At the LDA level, the neutral point defect H_i in ordered IrIn1.25Ga0.75 [P-43m] (48-atom cell) shows a DOS within ~0.4 eV of EF of 0.467 states/eV per atom. According to r²SCAN, Cu [Fm-3m] has a DOS within ~0.2 eV of EF of 0.283 states/eV per atom and a mean Fermi velocity ⟨vF⟩ of 11.52 10⁵ m/s.